Si-O bond breaking by H2O, with assistance from H₃PO₄, in the water-solvated Si(OSiH₃)₂(OH)-OSiH₃ cluster model of SiO₂, associative pathway, 3 additional explicit waters, etchant concentration 1 mol/L | ωB97M-V/SMD//B3LYP-D4 (remark: this method missed its lab check) | gas-phase electronic energy component of the Gibbs free energy of activation at 25 °C: -41.3 kJ/mol | solvation part of ΔG_act (continuum model, T = 25 °C): 49.4 kJ/mol | zero-point energy contribution to the Gibbs free energy of activation at 25 °C: -1.7 kJ/mol | thermal enthalpy contribution to the Gibbs free energy of activation at 25 °C: -5.4 kJ/mol | ΔG‡ − ΔH‡ at 25 °C (entropic term, −TΔS‡): 70.8 kJ/mol